## TiSn2Te6 (space group P-3m1)
PBE+rVV10L results
density of states within about 0.2 eV of the Fermi level: 0.577 states/eV per atom